Computed values

Q: What does DFT-r2SCAN give for the calcium lanthanum ruthenium phosphide CaLaRu4P4 (space group No. 65)?
A: The electronic DOS in a window of about ±0.4 eV centered on the Fermi energy is 0.373 states/eV per atom, the max. Γ phonon freq. (computed cell) is 399.2 cm⁻¹ and the CaRu2P2–LaRu2P2 mixing energy (I4/mmm endmembers as reference) is 6.359 meV atom⁻¹.

Q: What does DFT-HSE06 give for Ga2Al2As3Sb (space group No. 35) (uniaxial ε_[010] = +3%, ε⊥ = 0)?
A: The mean nearest-neighbor separation is 2.511 Å, the min. Sb–1NN distance is 2.607 Å and the largest Sb–ligand distance in the first coordination shell is 2.640 Å.

Task: estimate the DFT-r2SCAN result for InAl3B2Sb6 (space group No. 156).
Answer: volumetric mass density 4.962 g/cm³, mean nearest-neighbor separation 2.513 Å, lattice parameter along the a axis 4.168 Å, unit-cell edge length c 21.09 Å and average distance from the Sb site to the atoms in its nearest-neighbour shell 2.572 Å

Q: What does DFT-PBEsol give for the Zr-Ti-Ru compound ZrTi2Ru (space group No. 99)?
A: The elastic stiffness coefficient c13 is 106.6 GPa, the elastic stiffness coefficient c33 is 187.7 GPa, the elastic stiffness coefficient c44 is 63.37 GPa, the intraband plasma frequency ωp (isotropic average) is 4.361 eV, the in-plane Drude plasma frequency is 4.697 eV and the c-axis unscreened plasma energy is 3.597 eV.

Q: What does WC give for NiSn (space group P63/mmc) (-0.75% uniaxial strain along [0001])?
A: The electronic DOS in a window of about ±0.2 eV centered on the Fermi energy is 0.510 states/eV per atom and the Fermi velocity averaged over the Fermi surface is 7.145 10⁵ m/s.

Task: estimate the N12 result for the scandium titanium zinc nitride Sc2TiZnN (space group No. 123).
Answer: E_f -0.86 eV per atom

Task: estimate the DFT-PBEsol result for the Sr-Ti-Ir-In compound SrTiIrIn (space group No. 216).
Answer: E_f -0.04 eV per atom

Q: What does DFT (LDA) give for the Cd-Zr-Ni compound CdZrNi2 (space group No. 123)?
A: The electronic DOS in a window of about ±0.2 eV centered on the Fermi energy is 0.696 states/eV per atom and the Fermi velocity averaged over the Fermi surface is 3.849 10⁵ m/s.

Task: estimate the r2SCAN+SOC result for Ti3WPd2 (space group Cmmm) (at 1.5 GPa).
Answer: volume 15.5 Å3/atom

Q: What does DFT-r2SCAN give for In4PAs3 (space group No. 25)?
A: The E_f is -0.39 eV per atom.

Q: What does PET-OMAD-S (machine-learned potential) give for the Ti-Ir-Rh-In compound TiIrRhIn (space group No. 119) (-0.5% biaxial strain parallel to (001)) (remark: without LO-TO splitting)?
A: The highest optical phonon frequency at Γ is 241 cm⁻¹.

Q: What does r2SCAN+D3(BJ) give for scheelite-type strontium tungstate?
A: The volume is 14.5 Å3/atom.